DFT results

formula	theory	remark	result	experimental value
SrTi0.25Ge0.75O3/La0.5Y0.5ScO3 on SrTiO3(001)	a dielectric-dependent hybrid with spin–orbit coupling	-	valence band lineup (SrTi₀.₂₅Ge₀.₇₅O₃ measured from La₀.₅Y₀.₅ScO₃) 0.012 eV; calculated band gap Eg of SrTi₀.₂₅Ge₀.₇₅O₃ 4.123 eV; calculated band gap Eg of La₀.₅Y₀.₅ScO₃ 6.366 eV	-
LaLuO₃/SrSnO₃ heterostructure, strained to PbSnO₃ (001)	a dielectric-dependent hybrid with spin–orbit coupling	-	valence band lineup (LaLuO₃ measured from SrSnO₃) 1.016 eV; calculated band gap Eg of LaLuO₃ 6.577 eV; calculated band gap Eg of SrSnO₃ 4.177 eV	-
GaN/AlN on Al0.875Ga0.125N(0001)	HSE06 with spin–orbit coupling	this method failed a lab check: barrier for holes	valence band lineup (GaN measured from AlN) 0.846 eV	the interface of GaN with AlN: valence band offset = 0.8 eV (in size, along [0001])
ZnS₀.₀₆₂₅Se₀.₈₇₅Te₀.₀₆₂₅/GaAs heterostructure, strained to GaAs (110)	HSE06 with spin–orbit coupling	-	valence band lineup (ZnS₀.₀₆₂₅Se₀.₈₇₅Te₀.₀₆₂₅ measured from GaAs) -0.827 eV; calculated band gap Eg of ZnS₀.₀₆₂₅Se₀.₈₇₅Te₀.₀₆₂₅ 2.209 eV; calculated band gap Eg of GaAs 1.304 eV	-
PbHfO₃/Sr₀.₅Ca₀.₅HfO₃ heterostructure, strained to PbHfO₃ (001)	a dielectric-dependent hybrid with spin–orbit coupling	-	valence band lineup (PbHfO₃ measured from Sr₀.₅Ca₀.₅HfO₃) 1.191 eV; calculated band gap Eg of PbHfO₃ 3.484 eV; calculated band gap Eg of Sr₀.₅Ca₀.₅HfO₃ 6.450 eV	-
KTa0.5Nb0.5O3/CaSnO3 on KTa0.5Nb0.5O3(001)	a dielectric-dependent hybrid with spin–orbit coupling	-	valence band lineup (KTa₀.₅Nb₀.₅O₃ measured from CaSnO₃) 0.729 eV; calculated band gap Eg of KTa₀.₅Nb₀.₅O₃ 3.288 eV; calculated band gap Eg of CaSnO₃ 4.816 eV	-
Si₀.₀₆₂₅Ge₀.₈₄₃₇₅Sn₀.₀₉₃₇₅/Zn₀.₅₆₂₅Cd₀.₄₃₇₅S₀.₆₈₇₅Se₀.₃₁₂₅ heterostructure, strained to Ge (110)	HSE06 with spin–orbit coupling	-	valence band lineup (Si₀.₀₆₂₅Ge₀.₈₄₃₇₅Sn₀.₀₉₃₇₅ measured from Zn₀.₅₆₂₅Cd₀.₄₃₇₅S₀.₆₈₇₅Se₀.₃₁₂₅) 1.946 eV; calculated band gap Eg of Si₀.₀₆₂₅Ge₀.₈₄₃₇₅Sn₀.₀₉₃₇₅ 0.433 eV; calculated band gap Eg of Zn₀.₅₆₂₅Cd₀.₄₃₇₅S₀.₆₈₇₅Se₀.₃₁₂₅ 2.290 eV	-
β-Al₀.₂₅In₀.₂₅Ga₁.₅O₃/β-Al₀.₅In₀.₂₅Ga₁.₂₅O₃ heterostructure, strained to β-Al₀.₅In₀.₂₅Ga₁.₂₅O₃ (010)	a dielectric-dependent hybrid with spin–orbit coupling	this method failed a lab check: barrier for holes	valence band lineup (β-Al₀.₂₅In₀.₂₅Ga₁.₅O₃ measured from β-Al₀.₅In₀.₂₅Ga₁.₂₅O₃) -0.073 eV	-
PbZr₀.₇₅Hf₀.₂₅O₃/BiScO₃ heterostructure, strained to BiScO₃ (001)	a dielectric-dependent hybrid with spin–orbit coupling	-	valence band lineup (PbZr₀.₇₅Hf₀.₂₅O₃ measured from BiScO₃) -0.076 eV; calculated band gap Eg of PbZr₀.₇₅Hf₀.₂₅O₃ 2.900 eV; calculated band gap Eg of BiScO₃ 3.488 eV	-
β-Al0.75In0.25GaO3/β-Al0.25Ga1.75O3 on β-Al0.75In0.25GaO3(−201)	a dielectric-dependent hybrid with spin–orbit coupling	this method failed a lab check: barrier for holes	valence band lineup (β-Al₀.₇₅In₀.₂₅GaO₃ measured from β-Al₀.₂₅Ga₁.₇₅O₃) 0.087 eV	-
AgTaO3/KNbO3 on AgTaO3(001)	a dielectric-dependent hybrid with spin–orbit coupling	-	valence band lineup (AgTaO₃ measured from KNbO₃) 0.496 eV; calculated band gap Eg of AgTaO₃ 3.324 eV; calculated band gap Eg of KNbO₃ 2.962 eV	-
In₀.₀₆₂₅Al₀.₇₅Ga₀.₁₈₇₅N/AlN heterostructure, strained to Al₀.₂₅Ga₀.₇₅N (0001)	HSE06 with spin–orbit coupling	this method failed a lab check: barrier for holes	valence band lineup (In₀.₀₆₂₅Al₀.₇₅Ga₀.₁₈₇₅N measured from AlN) 0.110 eV	-
KTaO₃/LaAl₀.₂₅Sc₀.₇₅O₃ heterostructure, strained to KTaO₃ (001)	a dielectric-dependent hybrid with spin–orbit coupling	-	valence band lineup (KTaO₃ measured from LaAl₀.₂₅Sc₀.₇₅O₃) -0.087 eV; calculated band gap Eg of KTaO₃ 3.775 eV; calculated band gap Eg of LaAl₀.₂₅Sc₀.₇₅O₃ 6.283 eV	-
Al₀.₃₇₅Ga₀.₆₂₅N/GaN heterostructure, strained to AlN (0001)	HSE06 with spin–orbit coupling	this method failed a lab check: barrier for holes	valence band lineup (Al₀.₃₇₅Ga₀.₆₂₅N measured from GaN) -0.359 eV	-
NaTaO₃/La₀.₅Bi₀.₅AlO₃ heterostructure, strained to La₀.₅Bi₀.₅AlO₃ (001)	a dielectric-dependent hybrid with spin–orbit coupling	-	valence band lineup (NaTaO₃ measured from La₀.₅Bi₀.₅AlO₃) -0.541 eV; calculated band gap Eg of NaTaO₃ 4.473 eV; calculated band gap Eg of La₀.₅Bi₀.₅AlO₃ 4.173 eV	-
Y₀.₅Bi₀.₅ScO₃/SrTiO₃ heterostructure, strained to BiAl₀.₇₅Y₀.₂₅O₃ (001)	a dielectric-dependent hybrid with spin–orbit coupling	-	valence band lineup (Y₀.₅Bi₀.₅ScO₃ measured from SrTiO₃) 1.037 eV; calculated band gap Eg of Y₀.₅Bi₀.₅ScO₃ 4.148 eV; calculated band gap Eg of SrTiO₃ 3.465 eV	-